First-principles data

At the r2SCAN+rVV10 level, CaPb₃Se₄ (space group Pm-3m) shows a bulk modulus of 54 GPa. At the r²SCAN level, V₃Mn₅NiGa₃ (space group I-4m2) shows a bulk modulus of 108 GPa. At the r2SCAN+U level, La₂Ti₂O₃Te₂ (space group I4/mmm) shows a bulk modulus of 76 GPa. At the r²SCAN level, LiAl(SeO4)2 (space group P-4) shows a bulk modulus of 15 GPa. At the r2SCAN+U level, Cu₃GeSi₂O₉ (space group P-1) shows a bulk modulus of 82 GPa. According to r²SCAN, manganese gallium nitride (Mn₃GaN) (space group Pm-3m) has a bulk modulus of 110 GPa. According to r2SCAN+D4, phosphorus pentasulfide (P₄S₁₀) (space group Cc) has a bulk modulus of 5 GPa. According to PBEsol, BaSc₂O₄ (space group Fd-3m) has a bulk modulus of 130 GPa. According to r²SCAN, Sr₂GaCrPO₃ (space group P4/nmm) has a bulk modulus of 99 GPa. According to r2SCAN+rVV10, BiCuSe₂ (space group P3m1) has a bulk modulus of 68 GPa. According to r2SCAN+U, Cu3Ti2Ru2O12 (space group Pn-3) has a bulk modulus of 230 GPa. At the r2SCAN+U level, Mg4W2O9 (space group C2/c) shows a bulk modulus of 158 GPa. At the r²SCAN level, Ti₃MnFe₄Co₄AlSi₃ (space group P4/mmm) shows a bulk modulus of 224 GPa. At the r2SCAN+rVV10 level, CsIn₄Bi₃ (space group P-3m1) shows a bulk modulus of 27 GPa. According to r2SCAN+rVV10, LiHgAs (space group Pnma) has a bulk modulus of 40 GPa. According to r²SCAN, Ag₃Cu₄O₈ (space group P-1) has a bulk modulus of 71 GPa. According to r2SCAN+U, hexagonal lutetium manganite (space group P6₃cm) has a bulk modulus of 175 GPa. At the r2SCAN+rVV10 level, Cs₄SnTe₄ (space group I-42m) shows a bulk modulus of 14 GPa. According to r²SCAN, MgBe₅N₄ (space group R3m) has a bulk modulus of 203 GPa. At the r2SCAN+U level, LiTlRhMo₂O₃(PO₄)₃ (space group P2₁/m) shows a bulk modulus of 118 GPa. According to r²SCAN, Si₂CNF (space group P3m1) has a bulk modulus of 78 GPa. According to r²SCAN, Gd₆WO₁₂ (space group R-3) has a bulk modulus of 150 GPa. According to r²SCAN, NiS (space group P63/mmc) has a bulk modulus of 111 GPa. In the lab, NiS (phase not stated) shows a bulk modulus of 156 GPa. At the PBEsol level, Ti3W4B8 (space group P42mc) shows a bulk modulus of 310 GPa. According to r²SCAN, Mn₃Ga (space group Pm-3m) has a bulk modulus of 73 GPa. At the r²SCAN level, ordered FeGe₀.₂Si₀.₈ (space group P-3m1) shows a bulk modulus of 195 GPa. At the r²SCAN level, Co₃Ni₃C (space group P-31m) shows a bulk modulus of 205 GPa. According to r²SCAN, Sc₅Pt₂Sb (space group I4/mcm) (no spin) has a bulk modulus of 88 GPa. According to r2SCAN+rVV10, ordered In₀.₂₅Ga₀.₇₅As (space group P-43m) has a bulk modulus of 70 GPa. At the r²SCAN level, TiMn₂N (space group I4/mmm) shows a bulk modulus of 135 GPa. At the r²SCAN level, Zr₅Ga₂Sb₂ (space group Cmce) shows a bulk modulus of 110 GPa. At the r²SCAN level, Ga₄As₃N (space group P-43m) shows a bulk modulus of 88 GPa.